HSE06 ΔSCF on r2SCAN+rVV10 geometries run on a-HfO2 with OH coverage of 6.7 nm⁻², surface Hf atom (bonded to 6 O, and to O of the adsorbate; 3.2 Å below the adsorbate-free surface's top heavy atom) beside intact adsorbed SiMe3(OEt), surface coverage 0.84 nm⁻² (remark: its lab check passed, but had no case like this; one small patch, and a learned potential made the glass; its calibration, in a metal, may not carry over; less sure for a transition metal in a compound) finished: core-level Hf 4f7/2 binding energy (from the vacuum level of the adsorbate-free surface, calibrated to one measured line) = 20.84 eV